Simulation summary

| Crystal | Space group | Case | Theory | Remark | Result |
|---|---|---|---|---|---|
| the reaction MoCl5* + B* → MoCl4* + BCl* on Mo(110) precovered with 23.2 B per nm² | - | 1.12 nm² cell | r2SCAN+rVV10//rev-vdW-DF2 | the same calculation in rev-vdW-DF2 missed its lab check on clean surfaces' barriers; the barrier may be too low, as DFT didn't follow the whole path; DFT didn't follow the whole path | activation energy Ea (reference: reactants adsorbed separately) 0.39 eV |
| the Σ11 (77-1)/(-5-57)[1-10] asymmetric tilt grain boundary in diamond-cubic C | - | - | HSE06 | not checked against measurements; a lower structure may exist | specific grain boundary energy 3.458 J m-2 |
| gas-phase reaction Al(CH3CH(CH3)O)(CH3)2 → AlH(CH3)2 + CH3C(CH3)O | - | - | r2SCAN+rVV10//PBE0-D3(BJ) | the same calculation in ωB97M-V missed its lab check | enthalpy change for the reaction at 298 K 192.9 kJ/mol |
| cyclo[C(CH3)CH2CH2CH2CH2] adsorbed on Pt(111) | - | - | rev-vdW-DF2 | - | d(C_ads–Pt_surf), shortest 2.15 Å; d_max(C-C) within the adsorbate 1.55 Å |
| Pca2₁ HfO₂ with 18.8% In on cation sites, compensated by vacancies on 4.69% of O sites | - | zero stress, single Hf₂₆In₆O₆₁ SQS, single domain, axis 1 ∥ long axis, axis 3 ∥ P (fluorite reference) | r²SCAN | not checked against measurements; the polar phase is strongly distorted | C11 328 GPa; C22 376 GPa; C33 390 GPa; C23 131 GPa; C13 103 GPa; C12 125 GPa |
| Ce-alloyed polar Pca2₁ ZrO₂ with Ce on 6.25% of cation sites | - | ε = -2% (biaxial), (001) film, Zr₃₀Ce₂O₆₄ SQS supercell, uniform P reversal, spacer and polar layers trading places | r²SCAN | not checked against measurements | activation barrier for ferroelectric switching 33.6 meV per formula unit; relative energy of the reversed state (initial state = 0, dopants not redistributed) 0.0 meV per formula unit; switched charge density along c divided by two (Ps) 55.8 μC/cm2 |
| TiPdGe | Pnma | r2SCAN structure, axes b < a < c | r²SCAN | its Fermi surface is small, so slight doping could change this greatly | ballistic conductance per unit area across the (111) plane 0.0507 ×10¹⁵ S/m² |
| anatase TiO2 with 4 interstitial H and 1 Ti vacancy in 16 formula units | - | minimum-energy configuration among those examined, no residual stress, sp. gr. P-4, anatase parent-cell axes (a ≤ b) | LDA | the same calculation in PBEsol on the r2SCAN+rVV10 structure missed its lab check | ε∞,aa 6.65; b-axis optical permittivity 6.65; electronic (ion-clamped) permittivity along c 5.79 |
| amorphous SiO₂ with 4.1 OH per 100 Å² of surface | - | methoxytrimethylsilane adsorbed, 1.45 nm² supercell | HSE06-D3(BJ)//r2SCAN+rVV10 | not checked against measurements; one patch of a glass that a learned potential made; the slab has a lower form | energy change on adsorption of the intact molecule (negative if bound) -1.13 eV |
| activated complex of the gas-phase reaction in which Si₂H₆ silylates RhH(CO)₄ to yield Rh(SiH₃)(CO)₄ and SiH₄ | - | reaction path with spin multiplicity 1 | ωB97X-D3(BJ) | - | distance between the Si and H atoms of the bond being made 1.74 Å; BO_Mayer(Si–H) of the forming bond 0.34 |
| tricarbonyl(1,3-cyclohexadiene)ruthenium adsorbed on β-Si3N4(0001) with 6.0 F and 6.0 NH per nm² | - | non-dissociative adsorption, θ = 0.67 nm⁻² | ωB97M-V//r2SCAN+rVV10 | not checked against measurements | adsorption energy (negative if bound) -0.69 eV |
| amorphous In-Ga-Zn oxide (In:Ga:Zn = 3:1:2) | - | O atom (bonded to 3 In; to 3 In and 1 Ga without the defect; 2.76 Å from the defect) at interstitial H (charge +1; as a hydroxyl; nearest metals In at 2.6 Å, In at 2.6 Å, In at 2.7 Å, Ga at 2.8 Å and Ga at 2.9 Å) | r²SCAN | not checked against measurements; a learned potential made the glass; without the cell's charged background, about 0.2 eV higher per unit of positive charge; with the core hole its sign may differ | O 1s binding energy shift in the initial-state approximation, relative to the O mean in the pristine film -0.11 eV; initial-state O 1s core-level shift (CLS) from the same atom's binding energy in the pristine structure -0.10 eV |
| Si(100)-(2×1), with one Cl on each dimer atom | - | - | r2SCAN on r2SCAN+rVV10 geometries | - | ε∞,zz at the centre of a thin slab (z along the slab normal) 11.3 |
| elementary step Ta(NH₂)Br₅* → Ta(HBr)(NH)Br₄* on the N termination of ε-TaN(10-11) | - | - | harmonic transition-state theory on rev-vdW-DF2 | this method missed its lab check on barriers; the barrier may be far too high, as the path may not begin at the reactant's lowest pose | log10 of the forward rate constant in s⁻¹ at 200 °C -7.3; log10 of the forward rate constant in s⁻¹ at 300 °C -3.8; log10 of the forward rate constant in s⁻¹ at 400 °C -1.3; base-10 logarithm of the reverse reaction rate constant in s⁻¹ at 300 °C 6.8 |
| the aqueous cleavage of the Si-O bond of Si(CH3)3-OSi(CH3)3 by water | - | 3 further explicit waters, in pure water, direct path with no adduct | LC-ωPBE-D3(BJ)/SMD//B3LYP-D4 | this method missed its lab check | relative Gibbs energy of the pre-reactive complex (25 °C, separated reactants as zero) 20.5 kJ/mol; Gibbs free energy of the transition state (Si–O formation, Si–O cleavage and 4 H transfers) relative to the separated reactants at 25 °C 164.0 kJ/mol; Gibbs energy ΔG of the post-reactive complex relative to the reactants at infinite separation (25 °C) 29.8 kJ/mol |
| N vacancy near the interface of Si₃N₄ deposited on the polar faces of GaN | - | 3.7 Å into amorphous Si₃N₄ from interface 1 (Ga face, (0001), of GaN), site bonded to 3 Si | HISS | one site in one model; the defect moves or rebonds away from this site; includes a wider rearrangement of the stack; the same calculation in HSE06 missed its lab check | Fermi level position above the GaN VBM where the stable charge state changes between +1 and -1 2.98 eV |